Formula; Symmetry; System; Method; Result
BaAl3Ge; No. 107; wavelength: 200, thickness: 10; DFT (r2SCAN); "minimum plasma frequency over polarization directions 3.40 eV; R at 200 nm 65 %; plasmonic quality factor −ε_1/ε_2 at 200 nm 1.53; L* 81; red–green coordinate a* 0.00; yellowness (b*) -1"
BaYTe2; P63/mmc; wavelength: 633, thickness: 200; DFT-PBEsol; "minimum plasma frequency over polarization directions 3.30 eV; R at 633 nm 16 %; plasmonic quality factor −ε_1/ε_2 at 633 nm 0.00; L* 53; red–green coordinate a* -3; yellowness (b*) -13"
BaIn6; Cmmm; wavelength: 633, thickness: 10; DFT-PBEsol; "minimum plasma frequency over polarization directions 4.85 eV; R at 633 nm 76 %; plasmonic quality factor −ε_1/ε_2 at 633 nm 0.92; L* 89; red–green coordinate a* 0.00; yellowness (b*) 3"
NaZr2CO2; No. 164; wavelength: 633, thickness: 10; DFT (r2SCAN); "minimum plasma frequency over polarization directions 0.54 eV; energy width ΔE of the transparent range above the lowest plasmon resonance 0.43 eV; R at 633 nm 12 %; plasmonic quality factor −ε_1/ε_2 at 633 nm 0.00; L* 51; red–green coordinate a* -2"
YInTe; No. 129; -; r2SCAN+rVV10; "minimum plasma frequency over polarization directions 4.08 eV; α_sol (flat surface) 46 %; plasmonic quality factor −ε_1/ε_2 at 800 nm 0.50"
RbSrBi2O6; No. 225; wavelength: 633, thickness: 10; DFT-PBE; "minimum plasma frequency over polarization directions 3.70 eV; energy width ΔE of the transparent range above the lowest plasmon resonance 0.00 eV; R at 633 nm 12 %; plasmonic quality factor −ε_1/ε_2 at 633 nm 0.00; L* 42; red–green coordinate a* -1"
MgAu2; No. 139; -; DFT (r2SCAN); "minimum plasma frequency over polarization directions 7.78 eV; α_sol (flat surface) 21 %; plasmonic quality factor −ε_1/ε_2 at 633 nm 2.25; R at 633 nm 85 %; daylight transmittance at a film thickness of 10 nm 42 %"
TaCoP; No. 62; wavelength: 633, thickness: 10; DFT (r2SCAN); "minimum plasma frequency over polarization directions 2.63 eV; intermediate-to-maximum principal plasma frequency ratio 0.98; R at 633 nm 54 %; plasmonic quality factor −ε_1/ε_2 at 633 nm 0.00; L* 77; red–green coordinate a* 2"
KTa3S6; P-62m; -; DFT (r2SCAN); "minimum plasma frequency over polarization directions 0.21 eV; α_sol (flat surface) 73 %; plasmonic quality factor −ε_1/ε_2 at 633 nm 0.00; R at 633 nm 21 %; daylight transmittance at a film thickness of 10 nm 79 %"
Ac3In; No. 221; wavelength: 532, thickness: 10; DFT-PBEsol; "minimum plasma frequency over polarization directions 4.26 eV; intermediate-to-maximum principal plasma frequency ratio 1; R at 532 nm 63 %; plasmonic quality factor −ε_1/ε_2 at 532 nm 0.48; L* 86; red–green coordinate a* 5"
LuCI; No. 12; -; r2SCAN+rVV10; "minimum plasma frequency over polarization directions 0.74 eV; α_sol (flat surface) 61 %; plasmonic quality factor −ε_1/ε_2 at 633 nm 0.00; R at 633 nm 34 %"
LiPd2H; No. 139; wavelength: 633, thickness: 10; DFT-PBEsol; "minimum plasma frequency over polarization directions 6.35 eV; R at 633 nm 66 %; plasmonic quality factor −ε_1/ε_2 at 633 nm 0.68; L* 82; red–green coordinate a* 3; yellowness (b*) 5"
CaAgCd; Pnma; wavelength: 350, thickness: 10; DFT-PBEsol; "minimum plasma frequency over polarization directions 4.39 eV; intermediate-to-maximum principal plasma frequency ratio 0.85; R at 350 nm 51 %; plasmonic quality factor −ε_1/ε_2 at 350 nm 0.80; L* 89; red–green coordinate a* -1"
LiPd2Ga2; No. 164; wavelength: 633, thickness: 10; DFT-PBE; "minimum plasma frequency over polarization directions 6.23 eV; R at 633 nm 65 %; plasmonic quality factor −ε_1/ε_2 at 633 nm 0.85; L* 78; red–green coordinate a* 8; yellowness (b*) 5"
Rb2Ag3BH4; No. 143; -; r2SCAN+rVV10; "minimum plasma frequency over polarization directions 0.36 eV; α_sol (flat surface) 38 %; plasmonic quality factor −ε_1/ε_2 at 633 nm 1.42; R at 633 nm 67 %; daylight transmittance at a film thickness of 10 nm 81 %; reflectance contrast between polarisations at 633 nm 68 points"
ZrNb2Os; P42/mmc; wavelength: 633, thickness: 10; DFT (r2SCAN); "minimum plasma frequency over polarization directions 4.28 eV; R at 633 nm 62 %; plasmonic quality factor −ε_1/ε_2 at 633 nm 0.01; L* 84; red–green coordinate a* -2; yellowness (b*) 1"